- RuSn2 in I4/mcm, -0.8% biaxial strain in the (100) plane: r2SCAN-L calculated band gap 0.00 eV
- MgCaGe in #129: r2SCAN+SOC calculated band gap 0.30 eV
- HgTl2F2 in I4/mmm: evGW@r2SCAN calculated band gap 2.50 eV
- wurtzite boron arsenide in #186: r2SCAN meta-GGA calculated band gap 1.32 eV; vs observed: BAs (zincblende, F-43m): band gap 1.82 eV
- Ga₅InSb₆ in #146, +1% biaxial strain in the (0001) plane: r2SCAN0 calculated band gap 1.21 eV
- ZnCd₂CaSe₄ in #160: r2SCAN meta-GGA calculated band gap 1.32 eV
- PtNb₂V in #131: r2SCAN meta-GGA calculated band gap 0.00 eV
- Ca₃SbBr₂Cl in #123: r2SCAN meta-GGA calculated band gap 2.01 eV
- FeO (iron(II) oxide) in #36, on the lattice of CoO: HSEsol (remark: doubtful) calculated band gap 0.95 eV
- gray selenium: DFT-LDA calculated band gap 0.73 eV; vs observed: band gap 1.74 eV (hexagonal, 300 K)
- AlTa₂ZrC₂ in #186: DFT (PBEsol) calculated band gap 0.00 eV
- TaHf₂C₃ in #139: HSE06 hybrid DFT calculated band gap 0.00 eV
- Al₂AgLiSe₃Te in #1: HSE06 hybrid DFT calculated band gap 2.89 eV
- AlGa₂Ta in #139: HSE06 hybrid DFT calculated band gap 0.00 eV
- Al5AsSb4 in R3m, at 3 GPa: HSE06 hybrid DFT calculated band gap 1.23 eV
- ZnMgNi₃W in #139: optB88-vdW calculated band gap 0.00 eV
- Bi₂ScSbS₆ in #1, -2.4% uniaxial strain along [001]: DD-RSH-CAM calculated band gap 2.33 eV
- Cs₂PuCl₆ (dicesium hexachloroplutonate) in #164, +0.8% biaxial strain in the (11-20) plane: HSE06 hybrid DFT calculated band gap 3.05 eV
- GeSi₂ in #74, -3% biaxial strain in the (001) plane, other dimensions held: HSE06 hybrid DFT calculated band gap 0.77 eV
- Ge₆S₂Se₃Te in #12: DFT (PBEsol) calculated band gap 0.00 eV
- TiHf₂SSe₅ in #8, at 1.5 GPa: rVV10 calculated band gap 0.00 eV
- ZnGaZr₄C₂ in #187: HSE06 hybrid DFT calculated band gap 0.00 eV
- ordered In₀.₈Al₀.₂N in #160: HISS calculated band gap 1.77 eV
- In₂EuO₄I in #123: HSE06 hybrid DFT (remark: doubtful) calculated band gap 0.97 eV